{"compound": "YW4B", "space_group": "C2/m", "method": "r²SCAN", "calculated energy band gap [eV]": 0.00}
{"compound": "Fe2O5Tc", "space_group": "P-3c1", "method": "r²SCAN+U", "K_0 [GPa]": 206}
{"compound": "InTaV2", "space_group": "P4/mmm", "method": "r²SCAN", "volume [Å3/atom]": 16.9}
{"compound": "P2S7", "space_group": "P21/c", "method": "r²SCAN+rVV10", "density [g/cm3]": 2.16, "decomposition energy ΔE_d (compound minus competing phases) [meV/atom]": -10, "cohesive energy E_c [eV/atom]": 3.35}
{"compound": "(001)-oriented FeGaHHf surface", "space_group": "P4/nmm", "method": "GGA-PBEsol", "surface energy σ [J/m^2]": 1.74}
{"compound": "Zn3In2N4", "space_group": "P63/mmc", "method": "r²SCAN+rVV10", "ΔH_f [eV/atom]": -0.04}
{"compound": "As3MoNi3", "space_group": "Pbcm", "method": "r²SCAN+rVV10", "ΔH_f [eV/atom]": -0.13}
{"compound": "CFe6Sb2", "space_group": "P-3m1", "method": "r²SCAN", "ΔH_f [eV/atom]": 0.20}
{"compound": "Mo5NiP2", "space_group": "P-4", "method": "r²SCAN+rVV10", "net spin moment [Bohr magnetons per atom]": 0.00}
{"compound": "Al2CaP2Te", "space_group": "R3m", "method": "r²SCAN", "density [g/cm3]": 3.29, "decomposition energy ΔE_d (compound minus competing phases) [meV/atom]": 227, "cohesive energy E_c [eV/atom]": 3.96}
{"compound": "Al2Fe2Mn2MoTa", "space_group": "R-3m", "method": "r²SCAN", "ΔH_f [eV/atom]": -0.16}
{"compound": "GaMg2N4Sb", "space_group": "Pmn21", "method": "r²SCAN", "shear modulus [GPa]": 75, "E [GPa]": 191}